| Formula | Space group | Functional | Remark | Result | observed |
|---|---|---|---|---|---|
| MoTc2Si | Fm-3m | DFT (PBE) | - | theoretical density 9.40 g/cc; signed distance to the hull of all other phases (positive above) 23 meV/atom; E_coh 6.43 eV atom⁻¹; total density of states (TDOS) at E_F 0.53 per eV per atom | - |
| Ta4VC5 | I4/m | r2SCAN meta-GGA | - | average volume per atom 11 Å³ per atom | - |
| wolframite-type indium vanadate | P2/c | r2SCAN meta-GGA | - | theoretical density 5.79 g/cc; signed distance to the hull of all other phases (positive above) 57 meV/atom; E_coh 5.30 eV atom⁻¹ | InVO4 (phase not stated): density = 4.61 g/cm³ (crystalline phase) |
| NaCaF3 | R3c | r2SCAN meta-GGA | - | electronic contribution to the dielectric constant 1.95 | - |
| ThC2 (thorium dicarbide) | I4/mmm | r2SCAN meta-GGA | - | net magnetization 0.0 μB per atom | - |
| V2FeBe3 | P63/mmc | r2SCAN meta-GGA | - | theoretical density 4.91 g/cc; E_coh 4.38 eV atom⁻¹; total density of states (TDOS) at E_F 0.39 per eV per atom | - |
| CaLa3H2 | R3m | r2SCAN meta-GGA | - | theoretical density 4.34 g/cc; E_coh 3.39 eV atom⁻¹; total density of states (TDOS) at E_F 0.512 per eV per atom | - |
| B2 IrAl | Pm-3m | time-dependent LDA | - | main EELS peak energy (TDDFT) 24.5 eV | - |
| Ti2TcAg | P4/mmm | DFT (PBE) | - | average volume per atom 16 Å³ per atom | - |
| H6Si5O2F4 | P1 | r2SCAN+rVV10 | - | ΔH_f -1.5 eV atom⁻¹ | - |
| VCoB3 | Cmcm | a learned potential, Reuss's bound at 300 K, on a structure that the potential relaxed and DFT didn't | - | Reuss-averaged bulk modulus B_R at room temperature (ML potential) 275.7 GPa | - |
| Li5Sn2 | R-3m | r2SCAN meta-GGA | - | net magnetization 0.0 μB per atom | - |
| Mg3In | Fm-3m | r2SCAN meta-GGA | - | theoretical density 3.51 g/cc; signed distance to the hull of all other phases (positive above) 50 meV/atom; E_coh 1.94 eV atom⁻¹; total density of states (TDOS) at E_F 0.34 per eV per atom | - |
| BiAsTeS2 | R3m | r2SCAN+rVV10 | - | ΔH_f -0.2 eV atom⁻¹ | - |
| Na11Hg2Cd2 | C222 | r2SCAN, for the best-conducting or the mean polarisation | - | E_pl of the lowest plasmon mode (best-conducting or average polarization) 6.94 eV | - |
| RbAcO2 | R-3m | a calculation of effective masses (r2SCAN on HSE06's structure, without spin-orbit coupling) | - | r2SCAN-calculated average m_h* 1.34 m_0; electron density-of-states effective mass 0.39 m_0; electron effective mass in the lightest direction 0.38 m_0; maximum directional electron effective mass 0.45 m_0; energy separation to the next conduction band at the CBM 2.45 eV; m*_DOS,h 3.91 m_0 | - |
| YAlGe | Cmcm | linear response in r2SCAN | - | λ 0.29 | - |
| YbZn2Ga2 | I4/mmm | r2SCAN meta-GGA | - | net magnetization 0.0 μB per atom | - |
| TlGeCl3 | P21/m | r2SCAN+rVV10 | with a line 86% as strong at 319 cm⁻¹ | position of the strongest Raman peak between 120 and 400 cm⁻¹ 247 cm^-1 | - |
| Zr3Al | Pm-3m | DFT (PBEsol) | - | phonon-limited electrical resistivity at room temperature in the lowest-resistivity direction 32.41 micro-ohm cm; electrical resistivity anisotropy ratio (max/min) 1.00; phonon-limited electrical resistivity at 77 K from the Ziman formula 5.07 micro-ohm cm; phonon-limited (1/ρ)(dρ/dT) at room temperature 0.36 % per K; τ_Drude(300 K) 10.5 fs; plasma frequency (PBEsol) 3.80 eV | - |
| Fr3BiBr6 | P42/m | r2SCAN+rVV10 | - | theoretical density 5.66 g/cc; signed distance to the hull of all other phases (positive above) -10 meV/atom | - |
| ScGaAl2 | P4/mmm | DFT (PBE) | - | ΔH_f -0.5 eV atom⁻¹ | - |
| PbCO3 (lead carbonate) | R-3c | r2SCAN, on the structure from HSE06 | - | electronic contribution to the dielectric constant (r2SCAN) 3.64 | - |
| YAgS2 | P21/c | r2SCAN meta-GGA | - | electronic contribution to the dielectric constant 6.51; frequency of the lowest-lying optical mode 23 cm^-1; highest Γ-point phonon frequency including LO–TO splitting 339 cm^-1; Ag vibrational wavenumber (in phase with its own images) 84 cm^-1 | - |